First-principles data

Ag6Ca5Sr [P2/m, No. 10], neutral Ag vacancy defect (next to 6 Ag, 6 Ca and 2 Sr), 24-atom cell
functional: r2SCAN meta-GGA
average DOS within approximately ±0.4 eV of the Fermi level: 0.673 states/eV per atom

CrVO4-type indium phosphate, substitutional Ge on the In site, 1 in 6
functional: r2SCAN meta-GGA
substitution energy: 3.02 eV

Mo4Si3Ta [C2/c, No. 15], neutral Mo on the Ta site, 32-atom cell, from the pure elements
functional: BEEF-vdW
remark: doubtful: it includes the strain energy of another functional's geometry
defect formation enthalpy ΔHf: -0.18 eV

HfNAt [Pmmn]
functional: rVV10
minimum optical phonon frequency ω_min at the Γ point (imaginary modes negative): 32.68 cm-1

In5PdY3 [P31m, No. 157], neutral In vacancy defect (12-fold site), 27-atom cell
functional: r2SCAN+SOC
average DOS within approximately ±0.4 eV of the Fermi level: 0.367 states/eV per atom

NiSSe(0 0 1) surface [P213, No. 198], 5.7 Å film
functional: GGA-PBEsol
E_vac − E_CBM: 5.04 eV

Al2N6Sc3Y [P2/m, No. 10], neutral Sc vacancy defect (site 2 of 2), 24-atom cell, from the pure elements
functional: BLYP
remark: doubtful: it includes the strain energy of another functional's geometry
defect formation enthalpy ΔHf: 7.47 eV

Ga2In2La3(0 1 0) surface [C2/m, No. 12], 8.3 Å film
functional: HSE12
electron work function: 3.14 eV